Task: estimate the hybrid DFT (HSE06) result for Cu3PS4 [Pmn21] (r2SCAN-optimized structure).
Answer: calculated band gap 2.25 eV